[binary-encounter-Bethe (BEB) theory on Hartree-Fock orbitals with an ωB97M-V threshold] gaseous Ca(O2CH), name: (formato)calcium (remark: not checked against measurements): total electron ionization (EI) cross-section maximum = 8.29 Å², incident electron energy at maximum ionization cross section = 62 eV
[DFT (r2SCAN)] amorphous In-Ga-Zn oxide (In:Ga:Zn = 1:1:2), In atom (neighbours O at 2.04, 2.13, 2.15, 2.19 and 2.23 Å; H at 2.19 Å; nearest metal In at 3.06 Å; 2.19 Å from the defect) at interstitial H (charge 0; as H on metal; nearest metals Zn at 1.7 Å, In at 2.2 Å, Zn at 2.4 Å, Zn at 2.6 Å and Zn at 3.2 Å) (remark: a learned potential made the glass; the structure isn't a minimum in HSE06; this method's Ga and In couplings were 30 to 70% too small in two measured radicals; the isotropic part lacks core polarization; this form is never the stable one in HSE06): isotropic ¹¹⁵In HFCC = -156 MHz, smallest-magnitude principal value of the ¹¹⁵In hyperfine tensor = -142 MHz, ¹¹⁵In hyperfine coupling tensor principal component (intermediate in magnitude) = -162 MHz, largest-magnitude eigenvalue of the In-115 hyperfine matrix = -163 MHz
[r2SCAN+rVV10] F-terminated Si(100)-(2×1) (one F per dimer atom), Cl atom (bonded to Si of the surface) of reacted BCl3 (split into BCl2F (with F from the slab, with no bond to the surface) and Cl (on Si)), coverage 0.85 per nm² (remark: other products may be lower): r(Cl_ads–Si_surf) = 2.06 angstrom, Δz above the uppermost heavy atom of the adsorbate-free surface = 0.4 angstrom
[r2SCAN+rVV10] wurtzite-type Al₀.₆₇Sc₀.₃₃N with gallium substituted on 16.7% of the cation sites, (0001) film at -1% biaxial strain, one quasi-random Al24Sc16Ga8N48 cell: effective coordination number of Al = 4.0, mean bond length around Al = 1.898 angstrom, effective coordination number of Sc = 4.0, mean bond length around Sc = 2.066 angstrom, effective coordination number of Ga = 4.0, mean bond length around Ga = 1.956 angstrom
[transition-state theory with Eckart tunneling on PW6B95-D3(BJ)//ωB97X-D3(BJ)] the gas-phase reaction MoCl5 + Si(OH)(CH3)(OSiH3)2 → Mo(OSi(CH3)(OSiH3)2)Cl4 + HCl, second reactant: a molecular model of a silanol beside a methyl; surface modeled: a low-k organosilicate (remark: not checked against measurements; overstated, as the saddle lies below the reactants): log₁₀ of the rate coefficient in cm³ molecule⁻¹ s⁻¹ at 100 °C in the high-pressure limit = -15.7, log₁₀ of the rate coefficient in cm³ molecule⁻¹ s⁻¹ at 200 °C in the high-pressure limit = -16.0, log₁₀ of the rate coefficient in cm³ molecule⁻¹ s⁻¹ at 300 °C in the high-pressure limit = -16.1, log₁₀ of the rate coefficient in cm³ molecule⁻¹ s⁻¹ at 400 °C in the high-pressure limit = -16.2
[LAK with a full core hole on r2SCAN geometries] a-InGaZnO (In:Ga:Zn = 3:1:1), O atom (of a hydroxyl; neighbours In at 2.12 Å (which has 7 O), In at 2.18 Å (6 O); H at 0.992 Å; 0.99 Å from the defect) at interstitial H (charge +1; as a hydroxyl; nearest metals In at 2.4 Å, In at 2.8 Å, Zn at 2.8 Å, In at 2.8 Å and In at 2.9 Å) (remark: such values missed their lab check; a learned potential made the glass): defect-induced shift of the same atom's O K-edge onset = 1.96 eV, O K-edge NEXAFS centroid shift referenced to the same atom without the defect = 1.24 eV
[LAK on r2SCAN geometries] amorphous InGaZnO4 (cooled at 3 K/ps), O atom (bonded to 1 In, 2 Ga and 1 Zn; to 1 In, 1 Ga and 1 Zn without the defect; 3.55 Å from the defect) at an O vacancy (charge 0; the missing O was bonded to 1 In, 1 Ga and 2 Zn; nearest metals Zn at 1.4 Å, Zn at 1.7 Å, In at 2.3 Å, Ga at 2.7 Å and Ga at 3.1 Å) (remark: such values missed their lab check; a learned potential made the glass; includes a lasting rearrangement of the glass): nuclear quadrupole coupling constant C_Q of ¹⁷O = -2.34 MHz
[DFT-PBEsol] SiO2 [P3121], α-quartz structure, in uniaxial strain normal to (10-10), lateral lattice held (remark: not checked against measurements; the crystal gives way abruptly): uniaxial-strain ideal strength σ_ideal at the first Cauchy stress maximum = 49.9 GPa, nominal tensile strain at the stress maximum = 36.8 %
[r2SCAN+rVV10] free-standing TiO₂ in the rutile structure (P42/mnm, (101) slab, thickness = 2 cation layers), bare (remark: the same calculation in HSE06 missed its lab check; the k-mesh can miss a band edge): depth of the bulk valence band maximum below the average of the two surface vacuum levels = 6.54 eV
[r2SCAN+rVV10] gaseous bis(acetylacetonato)palladium (Pd(acac)2), O atom (bonded to C and Pd; one of 4 alike), isolated molecule: r(O-C) = 1.27 angstrom, r(O-Pd) = 1.98 angstrom
[hybrid DFT (HSE06)] 4H-SiC, vacancy-phosphorus pair (V_{C}–P_{C}), 4H polytype, charge +2, spin 1/2, on the quasi-cubic site of C and the quasi-cubic site of C, about C1 symmetry, nucleus: Si with 3 C at 1.83 to 1.87 Å, with the most spin (remark: the isotropic part lacks core polarization): Si-29 contact hyperfine constant = -101 MHz, anisotropic ²⁹Si hyperfine constant b (A∥ = a + 2b) = -22.3 MHz
[ωB97M-V/SMD//B3LYP-D4] third transition state in the aqueous cleavage of the Si-N bond of SiH(NH2)2-NHSiH3 (a cluster model of hydrogen-rich nitride or polysilazane) by H3PO4, 3 further explicit waters, etchant at 1 mol/L, associative path; at this point: Si-O forms and H transfer: Wiberg bond index of the Si–N bond to the leaving group = 0.68, partial charge on the central Si from IAO population analysis = 1.48 e, IAO charge on the leaving N = -1.19 e, Si-O Wiberg bond order (forming bond) = 0.43